Calculated properties

HSE06 on r²SCAN geometries run on amorphous InGaZnO₄ (a-InGaZnO₄), O atom (bonded to 2 In and 2 Zn; 2.75 Å from the defect) at an O vacancy holding one H (charge +1; as H on metal; the missing O was bonded to 1 In, 2 Ga and 1 Zn; nearest metals Zn at 2.0 Å, Ga at 2.2 Å, In at 2.3 Å, Zn at 3.3 Å and Ga at 3.4 Å) (remark: such values missed their lab check; a learned potential made the glass; includes a lasting rearrangement of the glass) finished: NQCC C_Q for ¹⁷O = -2.74 MHz